r2SCAN+U gives Bi2Ga2Cr2O9 (Pbam) an electron DOS mass mde of 0.69 mₑ, an effective density of states in the conduction band at 300 K of 1.4e+19 cm^-3, an energy distance to the next-lowest conduction band with the same spin orientation of 0.51 eV, an effective hole mass of 3.5 mₑ, a hole DOS mass mdh of 5.9 mₑ and an effective DOS Nv (T = 300 K) of 3.6e+20 cm^-3.
r2SCAN meta-GGA gives Al2H12N3O12P3 (C2/c) an electron DOS mass mde of 0.50 mₑ, an effective density of states in the conduction band at 300 K of 8.9e+18 cm^-3, an energy offset of the second conduction band from the first of 1.87 eV, an effective hole mass of 13 mₑ, a hole DOS mass mdh of 14 mₑ and an effective DOS Nv (T = 300 K) of 1.3e+21 cm^-3.
r2SCAN+rVV10 gives C6H2N3O7Tl (P21/c) an electron DOS mass mde of 3.5 mₑ, an effective density of states in the conduction band at 300 K of 1.6e+20 cm^-3, an energy offset of the second conduction band from the first of 0.00 eV, an effective hole mass of 7.0 mₑ, a hole DOS mass mdh of 8.4 mₑ and an effective DOS Nv (T = 300 K) of 6.1e+20 cm^-3.
r2SCAN meta-GGA gives InB4O7 (Pmn21) an electron DOS mass mde of 8.1 mₑ, an effective density of states in the conduction band at 300 K of 5.8e+20 cm^-3, an energy distance to the next-lowest conduction band with the same spin orientation of 0.00 eV, an effective hole mass of 10 mₑ, a hole DOS mass mdh of 13 mₑ and an effective DOS Nv (T = 300 K) of 1.2e+21 cm^-3.